Simulation summary

1. B_Si point defect near the Si3N4/Si(001) interface, 0.7 Å deep in Si, measured from interface 1: TASK (remark: one site in one model; shallow levels aren't counted; includes a wider rearrangement of the stack) q(E_F = E_VBM), Si 1 e, q(E_F = E_C), Si -1 e